Relaxed structures from a DFT study of Al substituting for Hf at the (-111) twin boundary in monoclinic HfO2

They can include metastable forms and reference structures, such as a clean host or a free molecule. Learned potentials proposed many of the starting structures, and made any amorphous part.

A periodic cell (AlHf119O240, charge -1), relaxed in r2SCAN:
360
Lattice="10.2331 -6.5272 0 9.9524 6.5272 0 3.0351 1.2752 31.4417" pbc="T T T"
O 1.616 0.701 0.052
O 8.345 0.7 0.052
O 15.073 0.699 0.052
O 9.988 -2.736 0.276
O 6.482 3.79 0.276
O 13.21 3.79 0.277
Hf 9.915 -4.947 0.533
O 6.235 -0.581 0.474
O 12.962 -0.581 0.474
Hf 6.41 1.58 0.534
Hf 13.137 1.58 0.535
O 9.457 5.946 0.472
Hf 8.245 -1.386 0.745
Hf 14.973 -1.387 0.744
Hf 11.468 5.141 0.744
Hf 5.032 -2.075 1.147
Hf 8.255 4.452 1.149
O 6.954 -2.944 1.245
O 13.681 -2.944 1.244
Hf 11.759 -2.074 1.152
O 10.176 3.583 1.244
Hf 3.231 1.541 1.258
Hf 9.96 1.541 1.259
Hf 16.688 1.54 1.257
O 3.445 -0.62 1.589
O 10.172 -0.621 1.591
O 16.9 -0.621 1.589
O 11.48 -4.094 1.84
O 7.976 2.433 1.841
O 14.704 2.433 1.837
O 8.699 -4.91 2.156
O 5.194 1.62 2.158
O 11.921 1.619 2.158
O 7.966 -0.929 2.799
O 14.693 -0.932 2.799
O 11.189 5.597 2.797
O 5.188 -1.768 3.183
O 11.917 -1.767 3.187
O 8.411 4.76 3.184
O 2.994 1.334 3.426
O 9.722 1.334 3.428
O 16.451 1.334 3.425
Hf 3.174 -0.854 3.715
Hf 9.901 -0.853 3.72
Hf 16.629 -0.853 3.716
O 9.744 -2.894 3.827
O 6.24 3.634 3.83
O 12.967 3.634 3.827
Hf 11.695 -3.811 3.991
Hf 8.19 2.718 3.992
Hf 14.917 2.716 3.988
Hf 8.452 -4.452 4.159
Hf 4.946 2.076 4.161
Hf 11.671 2.076 4.162
O 10.399 -5.339 4.33
O 6.895 1.189 4.332
O 13.621 1.189 4.329
Hf 6.708 -0.843 4.412
Hf 13.434 -0.843 4.415
Hf 9.93 5.682 4.412
O 6.939 -3.034 4.718
O 13.667 -3.035 4.721
O 10.158 3.493 4.722
O 4.717 0.048 4.912
O 11.443 0.05 4.917
O 18.172 0.049 4.916
O 8.63 -0.745 5.306
O 15.357 -0.739 5.302
O 11.853 5.784 5.301
O 11.483 -3.347 5.973
O 7.978 3.181 5.977
O 14.709 3.18 5.968
O 8.684 -4.176 6.338
O 5.181 2.352 6.342
O 11.902 2.356 6.34
O 6.459 -1.064 6.558
O 13.185 -1.065 6.558
O 9.68 5.463 6.556
Hf 6.699 -3.258 6.867
Hf 13.422 -3.259 6.875
Hf 9.91 3.267 6.882
O 2.999 1.232 6.971
O 9.725 1.231 6.972
O 16.458 1.235 6.977
Hf 4.952 0.343 7.118
Hf 11.672 0.344 7.127
Hf 18.404 0.342 7.12
Hf 1.7 -0.319 7.308
Hf 8.431 -0.322 7.32
Hf 15.158 -0.319 7.311
O 3.647 -1.21 7.428
O 10.382 -1.213 7.438
O 17.107 -1.21 7.432
Hf 10.189 -3.246 7.563
Hf 6.687 3.282 7.569
Hf 13.406 3.286 7.552
O 10.423 -5.438 7.863
O 6.933 1.091 7.867
O 13.649 1.092 7.854
O 8.206 -2.34 8.071
O 14.934 -2.333 8.069
O 11.422 4.196 8.072
O 12.127 -3.163 8.448
O 15.351 3.384 8.435
O 8.621 3.377 8.46
O 4.755 0.758 9.1
O 11.461 0.78 9.112
O 18.205 0.753 9.118
O 1.927 -0.035 9.488
O 8.682 -0.044 9.501
O 15.4 -0.025 9.486
O 9.952 -3.465 9.703
O 6.442 3.065 9.704
O 13.166 3.057 9.683
O 13.204 -1.16 10.048
Hf 6.685 0.873 10.03
Hf 13.393 0.874 10.001
Hf 20.132 0.861 10.017
O 6.504 -1.164 10.098
O 9.698 5.357 10.11
Hf 8.446 -2.059 10.288
Hf 15.149 -2.044 10.269
Hf 11.646 4.471 10.274
Hf 15.146 3.842 10.424
Hf 11.931 -2.695 10.457
Hf 8.398 3.814 10.487
O 13.876 -3.612 10.566
O 10.361 2.915 10.593
O 17.1 2.909 10.575
Hf 3.469 0.876 10.687
Hf 10.182 0.883 10.735
Hf 16.928 0.87 10.713
O 10.418 -1.311 11.021
O 17.083 -1.323 11.044
O 13.606 5.204 10.976
O 11.7 -4.734 11.229
O 8.19 1.781 11.245
O 14.931 1.808 11.209
O 5.391 0.964 11.59
O 12.128 0.97 11.59
O 18.868 0.964 11.617
O 14.84 -1.506 12.215
O 8.237 -1.641 12.272
O 11.402 4.943 12.26
O 12.237 -2.409 12.602
O 8.605 4.097 12.603
O 15.386 4.139 12.559
O 3.195 0.603 12.769
O 16.666 0.646 12.837
O 9.958 0.629 12.873
O 9.96 -3.552 13.194
Hf 10.228 -1.522 13.184
Hf 16.733 -1.518 13.2
O 6.378 2.982 13.175
O 13.171 3.005 13.159
Hf 13.367 5.026 13.162
Hf 11.876 -4.432 13.298
Hf 15.105 2.143 13.251
Hf 8.342 2.119 13.414
Al 13.683 -1.194 13.569
Hf 11.898 1.421 13.64
O 13.865 0.643 13.708
Hf 5.116 1.385 13.658
Hf 18.608 1.401 13.665
O 7.108 0.535 13.8
Hf 7.004 -1.55 13.877
O 20.577 0.587 13.931
Hf 10.166 4.946 13.875
O 10.247 2.795 14.071
O 16.895 2.75 14.137
O 13.592 -4.026 14.269
O 11.949 -0.723 14.349
O 5.02 -0.713 14.388
O 18.443 -0.746 14.408
O 8.92 -1.296 14.731
O 15.248 -1.295 14.661
O 12.078 5.225 14.748
O 5.354 2.176 15.525
O 12.078 2.221 15.524
O 18.776 2.189 15.548
O 8.117 2.7 15.466
O 11.548 -3.266 15.747
O 14.809 3.204 15.75
O 6.975 -1.97 16.071
O 10.052 4.551 16.076
O 10.303 0.316 16.182
O 16.932 0.344 16.157
Hf 13.633 -4.134 16.348
O 3.554 0.255 16.328
Hf 10.143 2.359 16.31
Hf 16.821 2.422 16.354
Hf 5.01 -1.179 16.535
Hf 11.804 -1.229 16.5
O 13.714 -2.128 16.551
Hf 18.479 -0.979 16.579
Hf 8.468 -0.563 16.73
Hf 15.102 -0.626 16.691
Hf 11.666 5.941 16.742
O 13.221 0.286 16.799
O 6.491 0.262 16.914
Hf 10.152 -4.11 17.022
O 19.899 0.342 17.008
Hf 6.676 2.298 16.997
Hf 13.386 2.349 17.026
O 16.678 -2.02 17.232
O 9.885 -1.971 17.333
O 13.079 4.502 17.333
O 12.054 -5.046 17.536
O 8.61 1.483 17.608
O 15.29 1.483 17.578
O 4.714 2.338 17.95
O 11.352 2.451 17.953
O 18.061 2.515 17.956
O 8.575 4.83 18.513
O 15.297 4.81 18.514
O 12.028 -1.603 18.556
O 8.148 -0.865 18.895
O 14.897 -0.883 18.89
O 11.366 5.654 18.882
O 10.344 -3.936 19.183
O 6.871 2.589 19.194
O 13.568 2.565 19.192
Hf 16.851 -1.785 19.426
Hf 10.117 -1.737 19.468
O 17.071 0.281 19.497
Hf 13.343 4.758 19.459
O 3.579 0.269 19.569
O 10.31 0.297 19.586
Hf 11.861 -5.362 19.688
Hf 8.358 1.173 19.714
Hf 15.098 1.154 19.689
Hf 4.876 1.839 19.882
Hf 11.592 1.852 19.897
Hf 18.322 1.852 19.887
O 13.145 -3.803 20.029
Hf 6.628 -1.779 20.119
Hf 13.348 -1.77 20.108
O 9.639 2.727 20.115
O 16.366 2.709 20.1
Hf 9.842 4.756 20.118
O 6.385 0.405 20.441
O 13.118 0.408 20.438
O 19.845 0.415 20.434
O 8.599 -2.662 20.682
O 15.335 -2.677 20.666
O 11.832 3.87 20.673
O 11.411 -1.858 21.044
O 7.894 4.699 21.021
O 14.641 4.674 21.029
O 8.559 0.7 21.715
O 15.302 0.691 21.695
O 22.017 0.727 21.695
O 4.634 1.544 22.088
O 11.368 1.547 22.083
O 18.094 1.545 22.07
O 6.856 -1.554 22.287
O 13.59 -1.558 22.276
O 10.079 4.974 22.28
Hf 6.616 0.633 22.589
Hf 13.352 0.63 22.579
Hf 20.074 0.638 22.58
O 10.311 -3.853 22.697
O 6.814 2.674 22.677
O 13.541 2.671 22.685
Hf 15.092 -2.964 22.842
Hf 11.586 3.564 22.848
Hf 8.362 -2.961 22.85
Hf 11.614 -2.307 23.019
Hf 8.106 4.221 23.006
Hf 14.838 4.218 23.013
O 9.657 -1.414 23.205
O 16.389 -1.418 23.199
O 12.883 5.114 23.185
Hf 3.122 0.627 23.279
Hf 9.853 0.627 23.284
Hf 16.583 0.624 23.277
O 13.12 -3.709 23.59
O 9.617 2.818 23.589
O 16.346 2.813 23.589
O 5.109 -0.298 23.807
O 11.843 -0.295 23.803
O 18.567 -0.292 23.8
O 7.903 0.571 24.184
O 14.637 0.563 24.174
O 21.361 0.561 24.174
O 15.293 -3.435 24.842
O 11.788 3.099 24.844
O 18.514 3.095 24.848
O 11.376 -2.614 25.21
O 7.871 3.913 25.201
O 14.599 3.911 25.204
O 3.36 0.849 25.433
O 10.092 0.849 25.436
O 16.819 0.849 25.435
Hf 13.355 -3.496 25.749
Hf 9.848 3.033 25.748
O 6.839 -1.459 25.775
O 13.569 -1.459 25.774
Hf 16.578 3.031 25.751
O 10.063 5.069 25.774
Hf 11.609 -0.593 25.968
Hf 18.337 -0.593 25.965
Hf 14.832 5.934 25.967
Hf 8.117 0.091 26.162
Hf 14.847 0.091 26.158
Hf 11.341 6.619 26.158
O 12.878 0.969 26.345
O 19.605 0.969 26.347
Hf 9.857 -3.511 26.409
O 6.147 0.968 26.352
Hf 6.353 3.016 26.405
Hf 13.082 3.016 26.407
O 9.633 -1.322 26.683
O 16.361 -1.324 26.68
O 12.857 5.205 26.681
O 11.832 -4.409 26.986
O 8.327 2.12 26.985
O 15.056 2.119 26.986
O 14.626 -3.557 27.362
O 11.121 2.969 27.362
O 17.849 2.97 27.365
O 11.854 -1.256 27.908
O 18.581 -1.257 27.906
O 15.077 5.268 27.908
O 7.904 -0.226 28.306
O 14.633 -0.226 28.303
O 11.128 6.301 28.303
O 10.098 -3.3 28.542
O 6.594 3.226 28.54
O 13.322 3.227 28.54
Hf 9.817 -1.116 28.842
Hf 16.546 -1.116 28.839
Hf 13.041 5.411 28.84
O 3.295 0.952 28.929
O 10.023 0.952 28.93
O 16.751 0.952 28.931
Hf 8.033 1.814 29.125
Hf 14.762 1.813 29.124
Hf 21.491 1.813 29.124
Hf 4.732 2.407 29.334
Hf 11.46 2.407 29.335
Hf 18.188 2.406 29.336
Hf 13.083 -1.159 29.502
Hf 9.577 5.368 29.501
Hf 16.305 5.368 29.502
O 6.202 0.914 29.657
O 12.931 0.914 29.656
O 19.659 0.914 29.656
O 13.008 -3.317 29.786
O 9.503 3.21 29.786
O 16.231 3.21 29.787
O 8.38 -1.968 30.1
O 15.108 -1.97 30.094
O 11.603 4.558 30.097
O 11.134 -0.956 30.328
O 17.861 -0.957 30.327
O 14.356 5.571 30.327
O 7.536 2.605 31.133
O 14.264 2.605 31.133
O 20.993 2.605 31.132

A periodic cell (AlHf119O240, charge -1), relaxed in r2SCAN:
360
Lattice="10.2331 -6.5272 0 9.9524 6.5272 0 3.0351 1.2752 31.4417" pbc="T T T"
O 1.672 0.724 0.08
O 8.4 0.724 0.08
O 15.128 0.724 0.08
O 10.036 -2.715 0.308
O 6.532 3.812 0.308
O 13.26 3.812 0.308
O 6.293 -0.559 0.511
O 13.022 -0.559 0.513
O 9.517 5.969 0.513
Hf 9.97 -4.926 0.564
Hf 6.466 1.602 0.565
Hf 13.194 1.601 0.564
Hf 8.301 -1.365 0.778
Hf 15.03 -1.365 0.778
Hf 11.525 5.162 0.779
Hf 5.089 -2.057 1.175
Hf 11.818 -2.058 1.175
Hf 8.313 4.47 1.175
O 7.011 -2.926 1.27
O 13.74 -2.926 1.27
Hf 3.289 1.559 1.291
Hf 10.017 1.56 1.291
Hf 16.745 1.56 1.29
O 10.235 3.602 1.27
O 3.507 -0.6 1.62
O 10.236 -0.601 1.62
O 16.964 -0.6 1.619
O 11.54 -4.076 1.868
O 8.036 2.453 1.868
O 14.763 2.452 1.868
O 8.757 -4.882 2.185
O 5.254 1.644 2.187
O 11.982 1.645 2.186
O 8.033 -0.92 2.83
O 14.762 -0.921 2.831
O 11.258 5.606 2.832
O 5.255 -1.752 3.213
O 11.985 -1.754 3.213
O 8.48 4.776 3.213
O 9.788 1.349 3.457
O 16.516 1.35 3.456
O 3.06 1.351 3.457
Hf 3.244 -0.837 3.749
Hf 9.971 -0.838 3.747
Hf 16.7 -0.838 3.747
O 9.814 -2.877 3.868
O 6.31 3.65 3.866
O 13.038 3.651 3.869
Hf 11.763 -3.795 4.021
Hf 8.26 2.735 4.021
Hf 14.986 2.733 4.02
Hf 8.52 -4.438 4.19
Hf 5.018 2.089 4.194
Hf 11.743 2.09 4.194
O 10.465 -5.324 4.349
Hf 6.775 -0.828 4.445
Hf 13.505 -0.829 4.446
O 6.964 1.203 4.351
O 13.691 1.202 4.35
Hf 10.001 5.697 4.447
O 7.011 -3.019 4.75
O 13.741 -3.02 4.753
O 10.235 3.508 4.75
O 4.788 0.064 4.947
O 11.515 0.061 4.944
O 18.243 0.063 4.947
O 1.973 -0.714 5.334
O 8.699 -0.72 5.332
O 15.429 -0.72 5.333
O 11.564 -3.352 6.005
O 8.057 3.184 6.003
O 14.787 3.181 6.004
O 8.758 -4.164 6.372
O 5.261 2.361 6.375
O 11.986 2.359 6.371
O 6.535 -1.054 6.589
O 13.263 -1.056 6.59
O 9.758 5.471 6.589
Hf 6.772 -3.249 6.902
Hf 13.505 -3.249 6.903
Hf 9.994 3.28 6.912
O 3.086 1.246 7.031
O 9.81 1.242 7.014
O 16.536 1.244 7.018
Hf 5.033 0.355 7.166
Hf 11.753 0.351 7.155
Hf 18.484 0.35 7.156
Hf 1.785 -0.312 7.349
Hf 8.51 -0.31 7.344
Hf 15.24 -0.312 7.347
O 3.734 -1.203 7.453
O 10.453 -1.205 7.45
O 17.185 -1.203 7.458
Hf 10.267 -3.238 7.591
Hf 6.776 3.288 7.601
Hf 13.491 3.291 7.591
O 10.511 -5.429 7.89
O 7.014 1.098 7.898
O 13.733 1.098 7.893
O 8.282 -2.325 8.107
O 15.016 -2.33 8.109
O 11.52 4.2 8.095
O 12.205 -3.117 8.471
O 8.706 3.384 8.476
O 15.433 3.399 8.476
O 11.563 0.74 9.148
O 18.287 0.756 9.147
O 4.857 0.744 9.16
O 2.038 -0.023 9.525
O 8.752 -0.024 9.536
O 15.468 -0.03 9.529
O 10.031 -3.477 9.724
O 6.537 3.047 9.74
O 13.259 3.059 9.728
Hf 13.477 0.867 10.045
Hf 20.21 0.855 10.045
Hf 6.787 0.885 10.067
O 9.816 5.359 10.074
O 6.581 -1.157 10.16
O 13.311 -1.165 10.18
Hf 8.519 -2.06 10.304
Hf 15.248 -2.063 10.305
Hf 11.746 4.477 10.307
Hf 12.005 -2.706 10.477
Hf 8.517 3.83 10.523
Hf 15.234 3.834 10.479
O 13.945 -3.627 10.573
O 10.466 2.909 10.587
O 17.173 2.906 10.602
Hf 3.572 0.871 10.753
Hf 10.278 0.879 10.764
Hf 17.014 0.863 10.755
O 10.474 -1.328 11.021
O 17.169 -1.319 11.012
O 13.712 5.217 11.023
O 11.784 -4.752 11.266
O 8.312 1.786 11.336
O 15.003 1.781 11.269
O 12.216 0.968 11.648
O 18.951 0.959 11.644
O 5.518 1.02 11.655
O 15.053 -1.773 12.336
O 8.287 -1.662 12.3
O 11.518 4.906 12.298
O 8.8 4.346 12.496
O 12.225 -2.442 12.615
O 15.441 4.101 12.626
O 3.316 0.631 12.856
O 10.011 0.59 12.854
O 16.75 0.615 12.86
O 10.028 -3.6 13.223
Hf 10.242 -1.553 13.2
Hf 17.032 -1.596 13.2
Al 8.442 1.841 13.21
O 13.227 2.946 13.21
Hf 13.452 5.006 13.209
Hf 11.949 -4.472 13.309
Hf 15.144 2.079 13.313
O 6.817 2.894 13.305
Hf 5.366 1.416 13.718
Hf 11.907 1.373 13.7
Hf 18.677 1.375 13.716
Hf 7.076 -1.571 13.92
Hf 13.808 -1.599 13.935
O 7.329 0.555 13.901
O 13.932 0.568 13.943
Hf 10.223 4.907 13.902
O 20.678 0.56 13.966
O 13.712 -3.793 14.197
O 9.886 2.657 14.152
O 16.921 2.724 14.191
O 11.842 -0.705 14.405
O 5.168 -0.649 14.4
O 18.562 -0.703 14.454
O 8.977 -1.366 14.777
O 15.702 -1.331 14.77
O 12.199 5.209 14.763
O 12.002 2.301 15.503
O 18.813 2.224 15.576
O 5.386 2.27 15.574
O 11.617 -3.276 15.809
O 14.812 3.253 15.774
O 6.983 -1.937 16.113
O 13.717 -1.926 16.118
O 8.104 3.377 16.056
O 10.224 4.601 16.089
O 3.572 0.372 16.243
O 10.278 0.361 16.25
O 16.999 0.377 16.255
Hf 13.647 -4.087 16.382
Hf 10.045 2.447 16.352
Hf 16.854 2.441 16.388
Hf 5.03 -1.119 16.548
Hf 11.744 -1.124 16.548
Hf 18.478 -1.11 16.599
Hf 11.683 5.991 16.741
Hf 8.454 -0.541 16.769
Hf 15.181 -0.522 16.768
O 13.171 0.351 16.919
O 6.465 0.329 16.953
O 19.949 0.332 16.98
Hf 13.345 2.406 17.013
Hf 10.18 -4.133 17.056
Hf 6.657 2.41 17.104
O 9.892 -1.949 17.367
O 16.58 -1.907 17.418
O 13.114 4.588 17.353
O 12.104 -5.011 17.6
O 8.566 1.474 17.609
O 15.286 1.528 17.589
O 4.631 2.535 18.002
O 11.336 2.523 17.956
O 18.089 2.535 17.992
O 12.091 -1.66 18.541
O 15.314 4.859 18.537
O 8.576 4.901 18.588
O 8.158 -0.841 18.922
O 14.862 -0.802 18.935
O 11.389 5.695 18.922
O 10.362 -3.913 19.22
O 6.856 2.624 19.249
O 13.561 2.62 19.188
Hf 10.132 -1.726 19.487
Hf 16.85 -1.699 19.513
Hf 13.354 4.804 19.478
O 3.613 0.324 19.568
O 10.331 0.32 19.569
O 17.051 0.339 19.568
Hf 11.877 -5.328 19.727
Hf 8.37 1.197 19.738
Hf 15.079 1.218 19.724
Hf 4.874 1.889 19.937
Hf 11.594 1.895 19.899
Hf 18.332 1.889 19.925
O 13.151 -3.772 20.134
Hf 6.633 -1.738 20.143
Hf 13.358 -1.731 20.148
O 9.643 2.757 20.123
O 16.372 2.758 20.13
Hf 9.861 4.798 20.156
O 6.399 0.444 20.472
O 13.117 0.462 20.471
O 19.859 0.452 20.475
O 8.619 -2.626 20.707
O 15.338 -2.615 20.711
O 11.844 3.9 20.702
O 11.425 -1.797 21.063
O 18.156 -1.787 21.082
O 14.648 4.723 21.057
O 8.584 0.729 21.733
O 15.307 0.732 21.724
O 22.043 0.73 21.729
O 4.656 1.585 22.109
O 11.38 1.585 22.105
O 18.112 1.584 22.107
O 6.875 -1.52 22.314
O 13.6 -1.515 22.318
O 10.105 5.008 22.322
Hf 6.641 0.67 22.618
Hf 13.363 0.673 22.611
Hf 20.097 0.67 22.616
O 10.339 -3.817 22.71
O 6.832 2.712 22.711
O 13.563 2.711 22.708
Hf 8.383 -2.925 22.879
Hf 15.11 -2.921 22.884
Hf 11.608 3.599 22.877
Hf 11.636 -2.271 23.047
Hf 14.86 4.256 23.042
Hf 8.133 4.255 23.053
O 9.681 -1.38 23.234
O 16.406 -1.379 23.241
O 12.907 5.146 23.232
Hf 3.145 0.66 23.311
Hf 9.877 0.663 23.312
Hf 16.597 0.662 23.307
O 13.147 -3.675 23.622
O 9.641 2.85 23.623
O 16.37 2.851 23.62
O 5.134 -0.257 23.833
O 11.86 -0.255 23.834
O 18.59 -0.256 23.835
O 7.93 0.606 24.21
O 14.656 0.609 24.207
O 21.388 0.607 24.209
O 15.322 -3.406 24.876
O 11.818 3.122 24.873
O 18.546 3.123 24.874
O 11.406 -2.581 25.234
O 7.901 3.946 25.238
O 14.63 3.946 25.233
O 3.39 0.881 25.466
O 10.119 0.881 25.467
O 16.845 0.882 25.464
Hf 13.386 -3.463 25.783
O 6.873 -1.425 25.798
O 13.601 -1.426 25.796
Hf 9.882 3.065 25.783
Hf 16.61 3.064 25.781
O 10.097 5.102 25.798
Hf 11.641 -0.559 25.998
Hf 18.368 -0.558 25.997
Hf 14.865 5.967 25.997
Hf 8.151 0.122 26.192
Hf 14.879 0.123 26.188
Hf 11.375 6.649 26.191
Hf 9.89 -3.479 26.437
O 6.181 1 26.384
O 12.909 1 26.384
O 19.638 1 26.384
Hf 6.386 3.048 26.439
Hf 13.115 3.048 26.436
O 9.669 -1.292 26.713
O 16.397 -1.291 26.712
O 12.893 5.235 26.712
O 11.866 -4.376 27.015
O 8.362 2.151 27.016
O 15.09 2.151 27.014
O 14.661 -3.522 27.395
O 11.157 3.005 27.394
O 17.885 3.004 27.393
O 11.894 -1.232 27.936
O 18.622 -1.23 27.936
O 15.118 5.296 27.936
O 7.946 -0.198 28.333
O 14.674 -0.197 28.332
O 11.17 6.33 28.333
O 10.137 -3.271 28.572
O 6.632 3.257 28.573
O 13.361 3.256 28.572
Hf 9.861 -1.087 28.873
Hf 16.588 -1.086 28.872
Hf 13.085 5.44 28.873
O 3.337 0.981 28.959
O 10.066 0.981 28.959
O 16.794 0.981 28.959
Hf 8.076 1.843 29.155
Hf 14.804 1.843 29.153
Hf 21.532 1.843 29.154
Hf 4.775 2.433 29.366
Hf 11.504 2.434 29.366
Hf 18.232 2.434 29.365
Hf 13.126 -1.132 29.531
Hf 9.62 5.395 29.531
Hf 16.349 5.395 29.531
O 6.245 0.942 29.682
O 12.974 0.942 29.682
O 19.702 0.942 29.681
O 13.056 -3.289 29.816
O 9.551 3.238 29.815
O 16.279 3.238 29.815
O 8.425 -1.934 30.135
O 15.154 -1.932 30.136
O 11.649 4.594 30.135
O 11.181 -0.929 30.357
O 17.909 -0.929 30.357
O 14.405 5.598 30.357
O 7.591 2.622 31.162
O 14.319 2.621 31.162
O 21.048 2.621 31.161
